Calculated properties

| Compound | Case | Theory | Remark | Result |
|---|---|---|---|---|
| an O vacancy with added S near the interface of amorphous Al2O3 on amorphous InGaZnO4 | 2.4 Å into the amorphous InGaZnO4 from interface 1 | r2SCAN meta-GGA | one site in one model; a metastable level in HSE06; the glass itself may hold the carrier; the same calculation in HSE06 missed its lab check | ε(+1/0) − E_VBM, a-InGaZnO4 0.11 eV |
| oxygen vacancy with added hydrogen and fluorine near the interface between amorphous SiO2 and amorphous InGaZnO4 (model 2) | d_int = 1.7 Å (in a-SiO2, from interface #1) | HSE06 hybrid DFT | one site in one model; the defect moves or rebonds away from this site; this method missed its lab check | ε(+2/0) − E_VBM, a-InGaZnO4 1.72 eV |
| interstitial O atom in the vicinity of the a-HfO2/a-InGaZnO4 interface | z = 3.9 Å into a-HfO2 (z = 0 at interface 1), bonding neighbors: q = +2, 3 Hf + 1 O, and q = -2, 3 Hf | HSE06 hybrid DFT | one site in one model; one charge is only metastable; the glass itself may hold the carrier; not converged with the cell's size; this method missed its lab check | ε(0/-1) − E_VBM, a-InGaZnO4 2.72 eV; CTL (0/-1) depth below the a-InGaZnO4 CBM -0.10 eV; ε(0/-1) − E_VBM, a-HfO2 2.36 eV; CTL (0/-1) depth below the a-HfO2 CBM 3.20 eV |